DFT results

| formula | case | method | remark | result |
|---|---|---|---|---|
| amorphous phase of In-Ga-Zn-O with 2:1:2 cation stoichiometry | O atom (bonded to 1 In and 3 Zn at 1.95 to 2.10 Å), no defects, quench #5 | r2SCAN | such values missed their lab check; a learned potential made the glass | ¹⁷O C_Q 2.02 MHz; EFG asymmetry parameter η 0.44 |
| amorphous oxide of In and Zn in the atomic ratio 1:5 | O atom (bonded to 1 In and 3 Zn; 4.00 Å from the defect) at interstitial H (charge +1; as a hydroxyl; nearest metals Zn at 2.2 Å, Zn at 2.3 Å, Zn at 2.5 Å, Zn at 2.8 Å and Zn at 2.9 Å) | HSE06 on r2SCAN geometries | such values missed their lab check; a learned potential made the glass | ¹⁷O C_Q 3.45 MHz |
| amorphous oxide of In and Zn in the atomic ratio 2:1 | O atom (bonded to 3 In; 3.04 Å from the defect) at an O vacancy holding one H (charge +1; as H on metal; the missing O was bonded to 3 In; nearest metals In at 2.0 Å, In at 2.3 Å, In at 3.4 Å, In at 3.6 Å and In at 3.8 Å) | HSE06 on r2SCAN geometries | such values missed their lab check; a learned potential made the glass | ¹⁷O C_Q 5.77 MHz |
| amorphous oxide of Ga and Zn in the atomic ratio 1:1 | O atom (bonded to 1 Ga and 3 Zn; to 3 Zn without the defect; 3.10 Å from the defect) at an O vacancy holding two H (charge +2; as one H on metal and a hydroxyl; the missing O was bonded to 2 Ga and 1 Zn; nearest metals Zn at 1.7 Å, Ga at 1.8 Å, Ga at 3.0 Å, Ga at 3.1 Å and Ga at 3.6 Å) | LAK on r2SCAN geometries | such values missed their lab check; a learned potential made the glass; includes a lasting rearrangement of the glass | ¹⁷O C_Q -2.39 MHz |
| amorphous In-Zn oxide (In:Zn = 5:1) | O atom (bonded to 3 In; 3.37 Å from the defect) at an O vacancy (charge +2; the missing O was bonded to 3 In; nearest metals In at 2.3 Å, In at 2.5 Å, In at 2.8 Å, In at 3.2 Å and In at 3.2 Å) | r2SCAN | such values missed their lab check; a learned potential made the glass | ¹⁷O C_Q 4.82 MHz; EFG asymmetry parameter η 0.65 |
| amorphous In-Ga-Zn oxide (In:Ga:Zn = 2:3:1) | O atom (bonded to 3 In; 3.59 Å from the defect) at an O vacancy with one H 2.9 Å away (charge -1; as H on metal; the missing O was bonded to 1 In and 2 Ga; the metals nearest to the vacant site are Ga at 1.4 Å, Ga at 1.6 Å, In at 2.2 Å, Ga at 2.8 Å and Ga at 3.5 Å) | LAK on r2SCAN geometries | such values missed their lab check; a learned potential made the glass; metals trap two of the electrons, and in HSE06 such forms are almost never as stable as charge +1 | ¹⁷O C_Q 3.39 MHz |
| amorphous phase of In-Ga-Zn-O with 3:2:1 cation stoichiometry | O atom (bonded to 2 In and 1 Ga; 3.97 Å from the defect) at interstitial H (charge -1; as H on metal; nearest metals In at 1.9 Å, In at 1.9 Å, Zn at 2.3 Å, In at 2.7 Å and Ga at 3.3 Å) | r2SCAN | such values missed their lab check; a learned potential made the glass; usually not the lowest form at this charge | ¹⁷O C_Q 5.97 MHz; EFG asymmetry parameter η 0.34 |
| amorphous phase of In-Ga-Zn-O with 1:3:2 cation stoichiometry | O atom (bonded to 1 In, 1 Ga and 1 Zn; 2.91 Å from the defect) at an O vacancy with one H 3.6 Å away (charge -1; as H on metal; the missing O was bonded to 1 Ga and 3 Zn; the metals nearest to the vacant site are Zn at 1.2 Å, Ga at 1.6 Å, Zn at 2.4 Å, Ga at 3.0 Å and Ga at 3.5 Å) | r2SCAN | such values missed their lab check; a learned potential made the glass; metals trap two of the electrons, and in HSE06 such forms are almost never as stable as charge +1 | ¹⁷O C_Q 6.29 MHz; EFG asymmetry parameter η 0.21 |
| amorphous oxide of In and Ga in the atomic ratio 3:1 | O atom (bonded to 4 In at 2.19 to 2.34 Å), no defects, quench #5 | r2SCAN | such values missed their lab check; a learned potential made the glass | ¹⁷O C_Q 3.52 MHz; EFG asymmetry parameter η 0.16 |
| amorphous oxide of Ga and Zn in the atomic ratio 2:1 | O atom (of a hydroxyl; neighbours Ga at 1.90 Å (which has 4 O), Ga at 1.93 Å (4 O); H at 1.000 Å; 1.0 Å from the defect) at interstitial H (charge +1; as a hydroxyl; nearest metals Ga at 2.4 Å, Zn at 2.5 Å, Ga at 2.5 Å, Ga at 2.6 Å and Zn at 3.3 Å) | r2SCAN | such values missed their lab check; a learned potential made the glass | ¹⁷O C_Q 6.47 MHz; EFG asymmetry parameter η 0.41 |
| amorphous oxide of In and Zn in the atomic ratio 1:2 | O atom (bonded to 1 In and 3 Zn at 1.96 to 2.13 Å), no defects, quench #6 | HSE06 on r2SCAN geometries | such values missed their lab check; a learned potential made the glass | ¹⁷O C_Q 3.61 MHz |
| amorphous phase of In-Ga-Zn-O with 1:3:6 cation stoichiometry | O atom (bonded to 1 In, 1 Ga and 1 Zn; to 1 In, 1 Ga and 2 Zn without the defect; 2.50 Å from the defect) at an O vacancy (charge +2; the missing O was bonded to 1 Ga and 2 Zn; nearest metals Zn at 2.3 Å, Zn at 2.4 Å, Ga at 2.5 Å, Zn at 2.9 Å and Ga at 3.0 Å) | r2SCAN | such values missed their lab check; a learned potential made the glass | ¹⁷O C_Q 4.38 MHz; EFG asymmetry parameter η 0.39 |
| amorphous In-Ga oxide (In:Ga = 1:2) | O atom (bonded to 3 Ga; to 4 Ga without the defect; 1.68 Å from the defect) at an O vacancy (charge +2; the missing O was bonded to 3 Ga; nearest metals Ga at 1.9 Å, Ga at 2.2 Å, Ga at 2.6 Å, In at 2.8 Å and Ga at 3.1 Å) | r2SCAN | such values missed their lab check; a learned potential made the glass; includes a lasting rearrangement of the glass | ¹⁷O C_Q 5.94 MHz; EFG asymmetry parameter η 0.23 |
| amorphous In-Ga oxide (In:Ga = 1:5) | O atom (bonded to 1 In and 2 Ga at 1.86 to 2.18 Å), defect-free, quenched sample 8 | HSE06 on r2SCAN geometries | such values missed their lab check; a learned potential made the glass | ¹⁷O C_Q 6.20 MHz |
| glassy Ga2O3 | O atom (bonded to 3 Ga; 2.72 Å from the defect) at an O vacancy with one H 2.5 Å away (charge -1; as H on metal; the missing O was bonded to 3 Ga; the metals nearest to the vacant site are Ga at 1.1 Å, Ga at 1.6 Å, Ga at 2.5 Å, Ga at 3.1 Å and Ga at 3.4 Å) | LAK on r2SCAN geometries | such values missed their lab check; a learned potential made the glass; metals trap two of the electrons | ¹⁷O C_Q 6.09 MHz |
| amorphous oxide of In and Zn in the atomic ratio 1:3 | O atom (bonded to 1 In and 3 Zn at 1.91 to 2.19 Å), no defects, quench #6 | r2SCAN | such values missed their lab check; a learned potential made the glass | ¹⁷O C_Q 2.13 MHz; EFG asymmetry parameter η 0.85 |